Calculated properties

## cubic copper (Cu) (Fm3̄m), Ag_Cu-C_i pair, supercell of 108 sites, pair distance 3.06 Å, 3 shared host neighbours, C with 6 neighbouring Cu
DFT (r2SCAN) results
change in relaxation volume upon pair formation: -0.3 Å3
largest displacement among the host lattice atoms: 0.16 Å
partial charge on silver from Bader analysis: -0.13 e
minimum Ag-Cu distance: 2.59 Å
distance of the silver atom from its nominal lattice position: 0.00 Å
partial charge on carbon from Bader analysis: -0.93 e

## H-Si(110) surface with each top Si atom singly terminated, etch step (*Si)(*SiH)2SiF + HCl(g) → (*SiH)2SiClF + *SiH (HCl breaking the Si-Si back bond), 1.25 nm² surface cell
HSE06-D3(BJ)//r2SCAN+rVV10 with a ωB97M-V cluster correction results
remark: not checked against measurements
adsorption energy ΔE_ads of the unreacted species (more negative = more strongly bound): -0.23 eV
energy of reaction (infinitely separated reactants to product): -0.68 eV

## layered hexagonal (held flat) ZnO with Mg on 16.7% of the cation sites, clamped to the wurtzite phase's (0001) plane at +2% biaxial strain, one quasi-random Zn40Mg8O48 cell
DFT (PBEsol) results
remark: not checked against measurements
lattice parameter a: 3.301 Å
c: 4.668 Å

## N2 adsorbed on Si-terminated tetragonal MoSi2(112)
detailed balance with unit sticking on optB88-vdW//rev-vdW-DF2 results
remark: the same calculation in rev-vdW-DF2 missed its lab check on binding energies
log10(kd/s⁻¹) for desorption at 200 °C: 11.7
log10(kd/s⁻¹) for desorption at 300 °C: 11.9
log10(kd/s⁻¹) for desorption at 400 °C: 11.9

## clean (110) facet of W, reaction MoCp2H2 → MoH(C5H5)2* + H* (MoCp2H2 = bis(cyclopentadienyl)dihydridomolybdenum), 1.13 nm² supercell
optB88-vdW//r2SCAN+rVV10 results
remark: r2SCAN+rVV10 missed its lab check on barriers
ETS relative to the separated reactants: -4.26 eV

## reaction Mo(N(CH3)2)4(g) → Mo(s) + 4 HCN(g) + 4 H2(g) + 4 CH3(g)
rev-vdW-DF2 results
remark: this method missed its lab check, putting depositions too far uphill
electronic energy of reaction: 13.48 eV
Gibbs free energy of reaction at 200 °C and 1 bar partial pressure of each gas: 4.02 eV
Gibbs free energy of reaction at 300 °C and 1 bar partial pressure of each gas: 2.40 eV
Gibbs free energy of reaction at 400 °C and 1 bar partial pressure of each gas: 0.77 eV

## molecular O₂ trapped interstitially in an amorphous In/Ga/Zn oxide, In:Ga:Zn = 2:1:2, void-adjacent site where it sits as triplet O₂ in charge state 0, neither O bonded to a metal
HSE06 (relaxed in HSE06) results
remark: a learned potential made the glass; not checked against measurements, and a related check on crystals missed; one site in one model
(0/-2) defect level below the bottom of the conduction band: 0.07 eV
(0/-1) defect level below the bottom of the conduction band: 0.29 eV
(-1/-2) defect level below the bottom of the conduction band: -0.15 eV

## rock-salt MgO with 2 Be for Mg in 16 formula units, one quasi-random cell, (001) film at +1% biaxial strain, space group P1, pseudocubic axes a ≤ b
PBEsol on r2SCAN+rVV10 geometries results
remark: not checked against measurements
average a-axis dynamical effective charge of beryllium: 1.90 e
average Z*bb(Be): 1.95 e
mean Born effective charge Z*cc of Be: 1.92 e
average a-axis dynamical effective charge of magnesium: 1.98 e
average Z*bb(Mg): 1.97 e
mean Born effective charge Z*cc of Mg: 1.96 e

## hexagonal Rh₃Nb (P6₃/mmc), orientation-averaged, single crystal, diffuse surface scattering (p = 0)
r2SCAN + a Boltzmann size-effect model results
remark: not checked against measurements; its bulk resistivity comes from a calculation that missed its lab check
ρ_film (5 nm, 295 K): 20.5 μΩ·cm
ρ_film (10 nm, 295 K): 15.7 μΩ·cm
ρ_film (20 nm, 295 K): 13.2 μΩ·cm
ρ_film (50 nm, 295 K): 11.7 μΩ·cm

## SiCl3N(CH3)2 adsorbed on Si-terminated Mo5Si3(110)
r2SCAN+rVV10//rev-vdW-DF2 results
remark: the same calculation in rev-vdW-DF2 missed its lab check
adsorption energy E_ads (negative = bound): -0.62 eV
formation energy relative to CH₄(g), NH₃(g), SiH₄(g), HCl(g) and H₂(g): -1.63 eV

## amorphous Ta₂O₅ surface bearing 4.7 OH groups per nm², reaction O-H* + RuCpEt(CO)2 → O-Ru(C5H5)(CO)2* + C2H6 (RuCpEt(CO)2 = dicarbonyl(cyclopentadienyl)(ethyl)ruthenium), 1.27 nm² supercell
optB88-vdW//r2SCAN+rVV10 results
remark: not checked against measurements; one patch of a glass that a learned potential made; the slab has a lower form
adsorbed-product state energy with respect to the isolated reactants: -1.71 eV
reaction energy from the separated reactants to the separated products: -1.40 eV
ΔE, separated reactants → separated products, annealed surface: -1.52 eV
E_des of the gaseous product: 0.32 eV

## gas-phase dissociative electron attachment e⁻ + Mo(NtBu)2Cl2 → Mo(NtBu)Cl2⁻ + NtBu
B2GP-PLYP-D3(BJ)//ωB97X-D3(BJ) results
remark: not checked against measurements; a ground state's spin is unsure
0 K thermochemical threshold energy: 3.59 eV